Calculations on vacancy-compensated 12.5 cation% La-doped HfO2 in the polar Pca21 structure (3.12% of O sites vacant, dopants grouped on neighbouring cation sites) (stress-free, Hf28La4O62 cell, single domain, axis 1 the long one and 3 along the polarization as counted from fluorite) with GGA-PBEsol (remark: not checked against measurements; the polar phase is strongly distorted; uncertain, as one strain is very soft; functionals disagree widely) yield a d33 of -1.1 pm/V.
Calculations on polar orthorhombic (Pca21) Hf0.75Zr0.25O2 with uncompensated vacancies on 3.12% of the O sites (stress-free, one quasi-random Hf24Zr8O62 cell, single domain, axis 1 the long one and 3 along the polarization as counted from fluorite) with GGA-PBEsol (remark: not checked against measurements) yield a d33 of -3.6 pm/V, a d31 of -1.8 pm/V, a d32 of -2.0 pm/V, a d15 of -2.3 pm/V, a d24 of 7.9 pm/V and an effective piezoelectric coefficient d33,f of a clamped film along c of -4.91 pm/V.